Q: What does HSE06//r2SCAN+rVV10 give for diamond(111), with one H on each top C atom, after adsorbing 6.8 HF per nm² (0.88 nm² surface cell) (remark: a rebuilt layer, which a real surface needn't reach; r2SCAN+rVV10 missed its lab check on level shifts)?
A: The VBM of the upper half of the slab vs. vacuum is -5.25 eV and the E$_{LUMO}$ − E$_{vac}$ for the upper half of the slab is -1.04 eV.

Task: estimate the HSE06//r2SCAN+rVV10 result for α-quartz SiO$_2$(0001), first with 9.7 F per nm², then with 5.6 HF per nm² adsorbed on top (1.44 nm² surface cell) (remark: a rebuilt layer, which a real surface needn't reach).
Answer: VBM of the upper half of the slab vs. vacuum -10.33 eV and E$_{LUMO}$ − E$_{vac}$ for the upper half of the slab -2.17 eV

Q: What does HSE06//r2SCAN+rVV10 give for hydroxylated monoclinic ZrO$_2$(001) with 7.5 μ-OH per nm², after adsorbing 1.9 HF/nm² (1.07 nm² surface cell)?
A: The VBM of the upper half of the slab vs. vacuum is -7.70 eV and the E$_{LUMO}$ − E$_{vac}$ for the upper half of the slab is -2.29 eV.

Q: What does HSE06//r2SCAN+rVV10 give for initially bare 4H-SiC(11-20), after adsorbing 22.4 F per nm² (1.07 nm² cell) (remark: a rebuilt layer, which a real surface needn't reach; r2SCAN+rVV10 missed its lab check on level shifts)?
A: The VBM of the upper half of the slab vs. vacuum is -7.38 eV and the E$_{LUMO}$ − E$_{vac}$ for the upper half of the slab is -4.70 eV.

Q: What does r2SCAN+rVV10 give for Ge(100)-(2×1), with one H on each dimer atom, after replacing 3.1 H per nm² by F (1.28 nm² cell) (remark: this method missed its lab check on level shifts)?
A: The VBM of the upper half of the slab vs. vacuum is -6.07 eV and the E$_{LUMO}$ − E$_{vac}$ for the upper half of the slab is -4.67 eV.

Q: What does HSE06//r2SCAN+rVV10 give for initially bare anatase TiO2(001), after replacing 3.1 O per nm² by 2 F each (1.28 nm² cell) (remark: the starting surface has a lower form)?
A: The VBM of the upper half of the slab vs. vacuum is -9.71 eV and the E$_{LUMO}$ − E$_{vac}$ for the upper half of the slab is -5.74 eV.

Q: What does HSE06//r2SCAN+rVV10 give for a rearranged OH-bearing amorphous Al$_2$O$_3$ surface at an adsorbed HF coverage of 1.8 nm⁻² (1.11 nm² surface cell) (remark: a rebuilt layer, which a real surface needn't reach; one patch of a glass that a learned potential made)?
A: The VBM of the upper half of the slab vs. vacuum is -7.56 eV and the E$_{LUMO}$ − E$_{vac}$ for the upper half of the slab is -1.79 eV.

Task: estimate the r2SCAN+rVV10 result for the initially bare SrO-terminated tetragonal SrTiO$_3$(001) surface with 2 Cl in place of each of 2.5 O per nm² (1.21 nm² surface cell) (remark: a rebuilt layer, which a real surface needn't reach).
Answer: VBM of the upper half of the slab vs. vacuum -6.86 eV and E$_{LUMO}$ − E$_{vac}$ for the upper half of the slab -4.24 eV